{"compound": "As₂InLaO₈", "space_group": "I-4", "method": "r²SCAN shifted to the HSE06 gap", "ordinary-ray index of refraction at a wavelength of 589 nm": 1.98, "n_c(589 nm)": 1.96}
{"compound": "Ca₂CoLiN₂", "space_group": "P4₂/mnm", "method": "r²SCAN shifted to the HSE06 gap", "ordinary-ray index of refraction at a wavelength of 589 nm": 2.89, "n_c(589 nm)": 2.82}
{"compound": "BCaGdO₄", "space_group": "Pnma", "method": "r²SCAN shifted to the HSE06 gap", "n (E ∥ a, λ = 589 nm)": 1.79, "refractive index along the b axis at 589 nm": 1.78, "n_c(589 nm)": 1.80}
{"compound": "BaSb2B2O7", "space_group": "R32", "method": "r²SCAN shifted to the HSE06 gap", "ordinary-ray index of refraction at a wavelength of 589 nm": 2.13, "n_c(589 nm)": 1.91}
{"compound": "In3AsO7", "space_group": "C2221", "method": "r²SCAN shifted to the HSE06 gap", "n (E ∥ a, λ = 589 nm)": 2.05, "refractive index along the b axis at 589 nm": 2.05, "n_c(589 nm)": 2.07}
{"compound": "AlBa₂BiS₅", "space_group": "Pnma", "method": "r²SCAN shifted to the HSE06 gap + SOC", "n (E ∥ a, λ = 589 nm)": 2.50, "refractive index along the b axis at 589 nm": 2.60, "n_c(589 nm)": 2.56}
{"compound": "MgV2O4", "space_group": "C2/c", "method": "r²SCAN+U shifted to the HSE06 gap", "589 nm refractive index for polarization 36° off the c-axis": 2.07, "refractive index at 589 nm for light polarized at 40° to a": 2.28, "index of refraction at 589 nm along a principal axis tilted 38° from b": 2.34}
{"compound": "SrHI2", "space_group": "C2/m", "method": "r²SCAN+rVV10 shifted to the HSE06 gap", "n (λ = 589 nm, E nearly ⊥ bc)": 1.89, "refractive index along the b axis at 589 nm": 1.92, "589 nm refractive index for polarization 9° off the c-axis": 1.94}
{"compound": "Ba5Gd8Co4O21", "space_group": "I4/m", "method": "r²SCAN+U shifted to the HSE06 gap", "ordinary-ray index of refraction at a wavelength of 589 nm": 2.10, "n_c(589 nm)": 2.07}
{"compound": "BaKO₄Os", "space_group": "I4mm", "method": "r²SCAN shifted to the HSE06 gap", "ordinary-ray index of refraction at a wavelength of 589 nm": 3.03, "n_c(589 nm)": 2.31}
{"compound": "Cu2Cd3Cl8", "space_group": "C2/m", "method": "r²SCAN+rVV10 shifted to the HSE06 gap", "index of refraction for 589 nm light polarized perpendicular to the bc-plane": 1.90, "refractive index along the b axis at 589 nm": 1.95, "n_c(589 nm)": 1.95}
{"compound": "Cl₈InKMn₂", "space_group": "C2/m", "method": "r²SCAN+U+rVV10 shifted to the HSE06 gap", "refractive index at 589 nm for light polarized at 16° to a": 1.78, "refractive index along the b axis at 589 nm": 1.81, "589 nm refractive index for polarization 28° off the c-axis": 1.83}
{"compound": "Na2CeBiSe4", "space_group": "P2/m", "method": "r²SCAN+rVV10 shifted to the HSE06 gap", "index of refraction at 589 nm almost perpendicular to the ab-plane": 2.47, "refractive index at 589 nm for light polarized at 4° to a": 2.62, "refractive index along the b axis at 589 nm": 2.67}
{"compound": "ClFeO₃Sr₂", "space_group": "P4/nmm", "method": "r²SCAN+U shifted to the HSE06 gap", "ordinary-ray index of refraction at a wavelength of 589 nm": 2.01, "n_c(589 nm)": 1.96}
{"compound": "MnSe₂Zn", "space_group": "P3m1", "method": "r²SCAN shifted to the HSE06 gap", "ordinary-ray index of refraction at a wavelength of 589 nm": 2.60, "n_c(589 nm)": 2.59}
{"compound": "H₂I₅Mn", "space_group": "P1", "method": "r²SCAN+U+rVV10 shifted to the HSE06 gap", "index of refraction at 589 nm along a principal axis tilted 39° from b": 1.43, "589 nm refractive index for polarization 54° off the c-axis": 1.98, "refractive index at 589 nm for light polarized at 31° to a": 2.38}
{"compound": "Ba4CaCu2Cr4F28", "space_group": "C2", "method": "r²SCAN+U shifted to the HSE06 gap", "refractive index along the b axis at 589 nm": 1.06, "589 nm refractive index for polarization 39° off the c-axis": 1.21, "refractive index at 589 nm for light polarized at 40° to a": 1.64}
{"compound": "cesium hexabromotungstate(V) (CsWBr₆)", "space_group": "R3m", "method": "r²SCAN+U+rVV10 shifted to the HSE06 gap", "ordinary-ray index of refraction at a wavelength of 589 nm": 2.20, "n_c(589 nm)": 2.29}
{"compound": "GeO₆RhSb", "space_group": "P-31c", "method": "r²SCAN shifted to the HSE06 gap", "ordinary-ray index of refraction at a wavelength of 589 nm": 2.33, "n_c(589 nm)": 2.30}
{"compound": "C₈H₆ClN₃O₂S₄", "space_group": "P-1", "method": "r²SCAN+rVV10 shifted to the HSE06 gap", "refractive index at 589 nm for light polarized at 36° to a": 1.69, "589 nm refractive index for polarization 40° off the c-axis": 2.08, "index of refraction at 589 nm along a principal axis tilted 23° from b": 4.35}
{"compound": "As₂O₆Pb", "space_group": "P6₃/mcm", "method": "r²SCAN shifted to the HSE06 gap", "ordinary-ray index of refraction at a wavelength of 589 nm": 2.03, "n_c(589 nm)": 2.06, "experimental value": "As2O6Pb (P-31m): refractive index 2.2 (mean index, visible light), refractive index 2.2 (average index)"}
{"compound": "CuAuGa2Te4", "space_group": "I-4", "method": "r²SCAN+rVV10 shifted to the HSE06 gap", "ordinary-ray index of refraction at a wavelength of 589 nm": 4.39, "n_c(589 nm)": 4.24}
{"compound": "MgHfNi2Bi2", "space_group": "I-42d", "method": "r²SCAN shifted to the HSE06 gap + SOC", "ordinary-ray index of refraction at a wavelength of 589 nm": 4.44, "n_c(589 nm)": 4.28}
{"compound": "Ca₅ClCr₃O₁₂", "space_group": "P6₃", "method": "r²SCAN+U shifted to the HSE06 gap", "ordinary-ray index of refraction at a wavelength of 589 nm": 1.96, "n_c(589 nm)": 1.98}
{"compound": "NiO₆OsSr", "space_group": "P312", "method": "r²SCAN+U shifted to the HSE06 gap", "ordinary-ray index of refraction at a wavelength of 589 nm": 2.69, "n_c(589 nm)": 2.84}
{"compound": "C₂H₈N₄O₃", "space_group": "P2₁/c", "method": "r²SCAN+rVV10 shifted to the HSE06 gap", "refractive index at 589 nm for light polarized at 38° to a": 1.56, "refractive index along the b axis at 589 nm": 1.56, "589 nm refractive index for polarization 39° off the c-axis": 1.70}
{"compound": "Cl₂Cu₃O₆Se₂", "space_group": "P-1", "method": "r²SCAN shifted to the HSE06 gap", "index of refraction at 589 nm along a principal axis tilted 21° from b": 1.86, "589 nm refractive index for polarization 24° off the c-axis": 2.09, "refractive index at 589 nm for light polarized at 15° to a": 2.17}
{"compound": "BiInRb₂Te₄", "space_group": "I-42m", "method": "r²SCAN shifted to the HSE06 gap + SOC", "ordinary-ray index of refraction at a wavelength of 589 nm": 3.00, "n_c(589 nm)": 4.27}
{"compound": "Cl₃FrV", "space_group": "P6₃/mmc", "method": "r²SCAN+U+rVV10 shifted to the HSE06 gap", "ordinary-ray index of refraction at a wavelength of 589 nm": 1.78, "n_c(589 nm)": 1.84}
{"compound": "C₄H₄Mo₂N₂O₆", "space_group": "Pbca", "method": "r²SCAN+rVV10 shifted to the HSE06 gap", "n (E ∥ a, λ = 589 nm)": 2.30, "refractive index along the b axis at 589 nm": 2.19, "n_c(589 nm)": 2.22}
{"compound": "NaBi2Cl7", "space_group": "P-1", "method": "r²SCAN shifted to the HSE06 gap + SOC", "refractive index at 589 nm for light polarized at 27° to a": 2.17, "589 nm refractive index for polarization 29° off the c-axis": 2.20, "index of refraction at 589 nm along a principal axis tilted 12° from b": 2.21}
{"compound": "Mn₂O₄Sr", "space_group": "Pbcm", "method": "r²SCAN+U shifted to the HSE06 gap", "n (E ∥ a, λ = 589 nm)": 2.10, "refractive index along the b axis at 589 nm": 2.20, "n_c(589 nm)": 2.25}